Within HISS + one-dimensional multiphonon theory with HSE06 coupling, manganese at the silicon position in 4H-SiC in P6_3mc (on the quasi-cubic site of Si, net spin 3 μB at charge 0 and 4 μB at charge -1) (remark: from an extrapolated curve; other routes probably dominate; such values missed their lab check badly, and real capture can be far faster) is found to have an electron-capture cross section of the 0 charge state at 300 K, direct multiphonon process of 1.4e-24 cm² and a direct nonradiative multiphonon hole capture cross section at T = 300 K, initial charge state -1 of 8.8e-20 cm².